GeSi2 (space group P-3m1), -0.5% equibiaxial strain in (0001)
functional: HSE06
calculated Eg^dir: 2.010 eV

LaNi5Al2 (space group I4/mmm)
functional: LDA
calculated energy band gap: 0.00 eV

Al3In2N4As (space group R3m)
functional: r2SCAN
E_form: -0.74 eV atom⁻¹

MoV2TaO6 (space group R3), under 2.5 GPa pressure
functional: r2SCAN
remark: doubtful
lowest zone-centre optic mode frequency (negative when imaginary): 148.3 cm⁻¹